Computed values

## h-magnesium oxide
GW (G0W0 from PBE) results
calculated band gap: 5.52 eV
measured: MgO (NaCl type, Fm-3m): band gap 8.0 eV

## cubic PtZn2 [Fm-3m]
rSCAN results
calculated band gap: 0.00 eV

## tetragonal CaAl2ZrO6 [P4/mmm]
DFT-PBE results
calculated band gap: 1.80 eV

## tetragonal PtNiSi2 [P4mm], +3% [100] uniaxial strain, lateral dimensions fixed
rev-vdW-DF2 results
calculated band gap: 0.00 eV